DFT results

| Compound | Symmetry | System | Method | Lowest zone-centre optic mode frequency (negative when imaginary) [cm-1] |
|---|---|---|---|---|
| Sr2HfO4 (strontium hafnium oxide) | Pbam | -3% biaxial strain parallel to (001) | PBEsol | 59.96 |